Ba3SrCu2O4Se2 (I4mm) was studied in r2SCAN, where its DOS near EF (about ±0.4 eV) equals 0.354 states/eV per atom, its maximum zone-centre phonon frequency ω_max of the modelled cell equals 450.9 1/cm and its mixing enthalpy with respect to P4/mmm Ba2CuO2Se and P4/mmm Sr2CuO2Se equals 5.718 meV per atom. Within PET-MAD-S 1.6 (machine-learned potential), Hg4S3Se (P3m1) is found to have a bulk modulus of 52 GPa. W3Fe (R-3m) was studied in EAM (force field), where its V/N equals 14.9 Å^3/atom. TiGeO4 (I41/a) was studied in MACE-MPA-0 (machine-learned potential), where its V/N equals 9.7 Å^3/atom.